HSE06 + one-dimensional multiphonon theory run on monoclinic hafnium dioxide, Li atom occupying a Hf lattice site (Li_Hf), net spin 1 μB at charge -2 and 0 μB at charge -3 (remark: one charge is never the lowest (negative U); the host also self-traps holes; from an extrapolated curve; near or past the s-wave limit, so it only shows fast capture; such values missed their lab check badly, and real capture can be far faster) finished: direct multiphonon capture cross-section at 300 K (hole capture at charge -3) = 3.1e-12 cm², direct multiphonon capture cross-section at 150 K (hole capture at charge -3) = 6.3e-12 cm², direct multiphonon capture cross-section at 450 K (hole capture at charge -3) = 2e-12 cm², direct multiphonon capture coefficient at 300 K (hole capture at charge -3) = 2.1e-05 cm³/s, activation energy of the capture cross-section near 300 K (hole capture at charge -3) = -0.03 eV
DD-r²SCAN + one-dimensional multiphonon theory with HSE06 coupling run on 4H-carborundum, Mo atom occupying a Si lattice site (Mo_Si), on the quasi-cubic site of Si, net spin 2 μB at charge 0 and 3 μB at charge -1 (remark: the spin is unsure; depends on where the coupling is taken; such values missed their lab check badly, and real capture can be far faster) finished: direct multiphonon capture cross-section at 300 K (electron capture at charge 0) = 1e-14 cm²